According to PBEsol, HgIn2TeSe3 (Cm) has an electron band mass of 0.08 m_0. At the rVV10 level, AuPS₂ (Pm) shows an electron band mass of 0.36 m_0. At the LDA level, Ga₂Mg₃O₆ (R3m) shows an electron band mass of 0.27 m_0. At the LDA level, ordered Cd₀.₂Zn₀.₈Se₀.₈Te₀.₂ (Cm) shows an electron band mass of 0.07 m_0. At the TASK level, Pb4CdTe5 (I4/m) shows an electron band mass of 0.18 m_0. According to PBEsol, ordered IrBiSe₀.₇₅S₀.₂₅ (R3) has an electron band mass of 0.31 m_0. According to GLLB-SC, BaSiSr (F-43m) has an electron band mass of 1.11 m_0. According to HSE06, ordered CdS₀.₂₅Te₀.₇₅ (I-42m) has an electron band mass of 0.11 m_0. According to MVS, AlBa₂NbO₆ (Fm-3m) (remark: doubtful) has an electron band mass of 1.07 m_0. According to rSCAN, CsMg4Bi3 (P4/mmm) has an electron band mass of 0.35 m_0. At the WC level, AgAl₂LiSe₄ (I-42m) shows an electron band mass of 0.21 m_0. According to r2SCAN, CaI₆RhTl (P312) has an electron band mass of 0.82 m_0. At the AM05 level, SrMgCdAs2O8 (R3) shows an electron band mass of 0.35 m_0. According to LDA, CsNaMg2As2 (P4mm) has an electron band mass of 0.13 m_0. At the PBEsol level, BiGaO2S (P4mm) shows an electron band mass of 0.29 m_0. According to PBEsol, Br₆CdLi₂Sn (R3) (remark: doubtful) has an electron band mass of 1.10 m_0. According to r2SCAN, MgP₂Rb₄ (R-3m) has an electron band mass of 0.25 m_0. At the TASK level, YAgS2 (P2/m) (remark: doubtful) shows an electron band mass of 0.82 m_0. According to r²SCAN+SOC, AsNa₃ (Pm-3m) has an electron band mass of 0.20 m_0. At the HSE06 level, Li₂NaO₆Ta₃ (Cm) (remark: doubtful) shows an electron band mass of 1.16 m_0. According to r²SCAN+D3(BJ)-ATM, SSb₃ScSe₄Te (Pm) has an electron band mass of 0.45 m_0. At the PBEsol level, In2AlPAs2 (P3m1) shows an electron band mass of 0.04 m_0. According to r2SCAN, LiO₂RbZn (C2/m) has an electron band mass of 0.36 m_0. At the r2SCAN level, Cd₃PbS₃Se (Cm) shows an electron band mass of 0.49 m_0.